Simulation summary

We ran HSE06 hybrid DFT on scheelite-type YAsO4 (space group I41/a) and found that its calculated bandgap energy is 6.11 eV.
We ran r2SCAN meta-GGA on MgZr7TaAl2Pb4N4 (space group Pm) and found that its average volume per atom is 18.9 Å³/atom.
When Ca7N10 (space group C2/m) is calculated with r2SCAN meta-GGA, the magnetization M is 0.00 μB/atom.
When MgLi5NaTe4 (space group Pmmn) is calculated with r2SCAN meta-GGA, the electron effective mass for density of states calculations is 0.59 m0, the hole density-of-states effective mass is 2.29 m0, the r2SCAN-calculated average mh* is 1.15 m0, the smallest splitting between the lowest and next conduction bands near the conduction band minimum is 0.00 eV, the m*e along the lightest axis is 0.38 m0 and the electron effective mass in the heaviest direction is 0.43 m0.
We ran DD-r2SCANH with spin-orbit coupling on Zr2LiN3 (space group R3m) and found that its calculated bandgap energy is 3.20 eV.
When AlScSr2O5 (space group Ima2) (ion: Cu, by: interstitial, directions: 1) is calculated with a search for hops corrected in HSE06 (with a learned potential, which alone relaxed some or all structures), the HSE06 diffusion barrier for interstitial copper along the most favourable path is 1.10 eV.
We ran r2SCAN+U+rVV10 on NiBF5 (space group Pnma) and found that its largest local moment is 1.73 Bohr magnetons, its saturation magnetic polarisation Js is 0.00 T and its energy of the lowest non-ferromagnetic order relative to the ferromagnetic state is -11 meV per magnetic atom.
When a (10-10) slab of Al3BC3 (space group P63/mmc) (against: water) is calculated with r2SCAN+rVV10 (remark: the crystal distorts in a learned potential), the ionization potential (semilocal DFT) is 4.85 eV and the χ (semilocal DFT) is 2.72 eV.